DFT results

Task: estimate the DFT-HSE06 result for tetragonal Ba5 Pt1 Se4 (space group I4/m, tetragonal).
Answer: calculated E_g 3.1 eV